{"formula": "Sr2Ni3PtGe4", "sg": "P-4m2", "xc": "DFT (r2SCAN)", "bare intraband plasma frequency ħω_p [eV]": 4.59, "minimum unscreened plasma energy over polarizations [eV]": 3.13, "lowest plasmon energy [eV]": 14.87, "plasmonic figure of merit −ε′/ε″ at 633 nm": 0.65, "total solar absorptance of an opaque surface [%]": 37, "visible light transmittance of a 10 nm film [%]": 42}
{"formula": "Ca3Au4Zn4", "sg": "Immm", "xc": "DFT (r2SCAN)", "bare intraband plasma frequency ħω_p [eV]": 4.38, "minimum unscreened plasma energy over polarizations [eV]": 3.84, "lowest plasmon energy [eV]": 4.18, "extent of the optically clear region above the plasmon energy [eV]": 0.00, "plasmonic figure of merit −ε′/ε″ at 633 nm": 1.2, "total solar absorptance of an opaque surface [%]": 27}
{"formula": "Ca6Sb3O2", "sg": "I4/mmm", "xc": "r²SCAN+rVV10", "bare intraband plasma frequency ħω_p [eV]": 2.28, "minimum unscreened plasma energy over polarizations [eV]": 1.79, "lowest plasmon energy [eV]": 1.26, "extent of the optically clear region above the plasmon energy [eV]": 0.00, "total solar absorptance of an opaque surface [%]": 74, "visible light transmittance of a 10 nm film [%]": 83}
{"formula": "TaNbIr2", "sg": "P4/mmm", "xc": "DFT (r2SCAN)", "bare intraband plasma frequency ħω_p [eV]": 7.66, "lowest plasmon energy [eV]": 13.61, "total solar absorptance of an opaque surface [%]": 37, "visible light transmittance of a 10 nm film [%]": 16, "width of the hyperbolic region [eV]": 0.00, "absorptive part ε_2 of the interband dielectric function averaged from 800 to 2500 nm": 14}
{"formula": "MgZn4Ga4", "sg": "I4/mmm", "xc": "DFT (r2SCAN)", "bare intraband plasma frequency ħω_p [eV]": 9.63, "lowest plasmon energy [eV]": 13.21, "plasmonic figure of merit −ε′/ε″ at 633 nm": 1.2, "total solar absorptance of an opaque surface [%]": 12, "visible light transmittance of a 10 nm film [%]": 9, "width of the hyperbolic region [eV]": 0.00}
{"formula": "Ti2AsTe2", "sg": "R-3m", "xc": "r²SCAN+rVV10", "bare intraband plasma frequency ħω_p [eV]": 3.20, "minimum unscreened plasma energy over polarizations [eV]": 1.97, "lowest plasmon energy [eV]": 18.37, "total solar absorptance of an opaque surface [%]": 54, "visible light transmittance of a 10 nm film [%]": 29, "width of the hyperbolic region [eV]": 0.00}
{"formula": "RbCu4S3", "sg": "P4/mmm", "xc": "DFT (r2SCAN)", "bare intraband plasma frequency ħω_p [eV]": 2.13, "minimum unscreened plasma energy over polarizations [eV]": 0.96, "lowest plasmon energy [eV]": 0.97, "extent of the optically clear region above the plasmon energy [eV]": 0.25, "total solar absorptance of an opaque surface [%]": 77, "visible light transmittance of a 10 nm film [%]": 75}
{"formula": "Au8InGe2", "sg": "C2/m", "xc": "DFT (r2SCAN)", "bare intraband plasma frequency ħω_p [eV]": 5.09, "minimum unscreened plasma energy over polarizations [eV]": 4.87, "lowest plasmon energy [eV]": 10.67, "plasmonic figure of merit −ε′/ε″ at 633 nm": 0.78, "total solar absorptance of an opaque surface [%]": 26, "visible light transmittance of a 10 nm film [%]": 20}